At the BEEF-vdW level, FeCo2Ni (P4mm) (remark: doubtful: it includes the strain energy of another functional's geometry) shows a formation energy of 0.01 eV per atom. According to HSE06, Y₇Pt₂Se₂ (Imm2) (remark: doubtful: it includes the strain energy of another functional's geometry) has a formation energy of -1.31 eV per atom. At the LDA level, Zr₄NiPtGe₂Si₂ (Cm) (remark: doubtful: it includes the strain energy of another functional's geometry) shows a formation energy of -0.99 eV per atom. At the OFR2 level, CaSn2Se3 (C2/m) (remark: doubtful: it includes the strain energy of another functional's geometry) shows a formation energy of -0.97 eV per atom. At the vdW-DF3-opt2 level, AgCu₉ (C2/m) (remark: doubtful: it includes the strain energy of another functional's geometry) shows a formation energy of 0.04 eV per atom. At the WC level, LiMgH₃ (R3̄) (remark: doubtful: it includes the strain energy of another functional's geometry) shows a formation energy of -0.28 eV per atom. According to MACE-MPA-0 (machine-learned potential), LuBiO₂ (R3̄m) has a formation energy of -2.65 eV per atom. According to WC, hexagonal Pd2Ge (P-62m) (remark: doubtful: it includes the strain energy of another functional's geometry) has a formation energy of -0.57 eV per atom.